First-principles data

We ran r2SCAN+rVV10 on amorphous Ge29In20Te51 (remark: a learned potential made the glass) and found that its material density is 5.678 g/cm3, its elastic modulus (E) is 29.1 GPa, its CN_avg is 3.22, its average distance between bonded atoms is 2.786 Å and its formation energy per atom is -0.0966 eV/atom.
We ran r2SCAN+rVV10 on a-Ge37Te13Se50 (remark: a learned potential made the glass) and found that its material density is 4.571 g/cm3, its elastic modulus (E) is 20.2 GPa, its CN_avg is 2.72, its average distance between bonded atoms is 2.452 Å and its formation energy per atom is -0.141 eV/atom.
We ran r2SCAN with HSE06's shift on amorphous Ge17Te75Se8 (remark: a learned potential made the glass) and found that its n (λ = 1550 nm) is 4.293.
When amorphous Si43La35Ta22 oxynitride with 34% N is calculated with r²SCAN (remark: a learned potential made the glass), the computed bandgap with tail states is 2.88 eV.
We ran r²SCAN on Fe75Si10P15 metallic glass (remark: a learned potential made the glass) and found that its material density is 6.934 g/cm3, its CN_avg is 12.1, its average distance between bonded atoms is 2.556 Å and its formation energy per atom is -0.121 eV/atom.
We ran r²SCAN on amorphous Hf64Al22Sc14 oxide (remark: a learned potential made the glass) and found that its total dielectric constant (electronic + ionic) is 17.5.
We ran r²SCAN on Ti39Zr32W29 metallic glass (remark: a learned potential made the glass) and found that its material density is 8.937 g/cm3, its CN_avg is 12.5, its average distance between bonded atoms is 2.996 Å and its formation energy per atom is 0.180 eV/atom.
When a-(TiO2)0.837(La2O3)0.163 is calculated with r2SCAN with HSE06's shift (remark: a learned potential made the glass), the computed band gap energy by the Tauc method is 4.27 eV and the n (λ = 633 nm) is 2.281.
We ran r²SCAN on a-Ge43Te36Se21 (remark: a learned potential made the glass) and found that its total dielectric constant (electronic + ionic) is 23.2.
When a-(Al2O3)0.65(La2O3)0.21(B2O3)0.14 is calculated with r²SCAN (remark: a learned potential made the glass), the total dielectric constant (electronic + ionic) is 12.1.
When a-(SiO2)0.467(MgO)0.422(Ta2O5)0.111 is calculated with a learned potential, the mass density ρm is 3.873 g/cm3, the total atomic number density is 74.85 atoms/nm³ and the average cation coordination number is 4.645.
We ran r²SCAN on Co62Ni5B33 metallic glass (remark: a learned potential made the glass) and found that its material density is 7.981 g/cm3, its CN_avg is 11.8, its average distance between bonded atoms is 2.327 Å and its formation energy per atom is -0.0215 eV/atom.
We ran r²SCAN on a-(Al2O3)0.346(Y2O3)0.228(SiO2)0.425 (remark: a learned potential made the glass) and found that its formation energy per atom is -3.278 eV/atom.
We ran r2SCAN with HSE06's shift on amorphous P11Te89 (remark: a learned potential made the glass) and found that its n (λ = 1550 nm) is 4.988.
When a-Ga10As16Te74 is calculated with r2SCAN with HSE06's shift (remark: a learned potential made the glass; this method failed a lab check: Tauc gap, between like materials), the computed band gap energy by the Tauc method is 0.671 eV.
When a-(Al2O3)0.493(MgO)0.343(SiO2)0.164 is calculated with r²SCAN (remark: a learned potential made the glass), the computed bandgap with tail states is 4.03 eV.
When a-(Ga2O3)0.297(In2O3)0.266(ZnO)0.438 is calculated with r2SCAN with HSE06's shift (remark: a learned potential made the glass), the n (λ = 633 nm) is 2.011.
We ran r²SCAN on a-Si85B5H10 (at.%, 2.246 g/cc) (remark: a learned potential made the glass) and found that its total dielectric constant (electronic + ionic) is 14.7.
When amorphous Ni50Pd50 is calculated with r²SCAN (remark: a learned potential made the glass), the CN_avg is 12.1 and the average distance between bonded atoms is 2.621 Å.
We ran r²SCAN on a-(In2O3)0.626(SiO2)0.374 (remark: a learned potential made the glass) and found that its total dielectric constant (electronic + ionic) is 13.5.
When a-As31Sb15Se54 is calculated with r²SCAN (remark: a learned potential made the glass), the total dielectric constant (electronic + ionic) is 15.9.
We ran r²SCAN on a-(SnO2)0.68(ZnO)0.14(HfO2)0.12(GeO2)0.06 (remark: a learned potential made the glass) and found that its total dielectric constant (electronic + ionic) is 14.7.
We ran r2SCAN+rVV10 on a-Ge14Si19Se67 (remark: a learned potential made the glass) and found that its material density is 3.623 g/cm3, its elastic modulus (E) is 12.9 GPa, its CN_avg is 2.66, its average distance between bonded atoms is 2.327 Å and its formation energy per atom is -0.312 eV/atom.
When a-(ZnO)0.773(In2O3)0.227 is calculated with r²SCAN (remark: a learned potential made the glass), the total dielectric constant (electronic + ionic) is 13.3.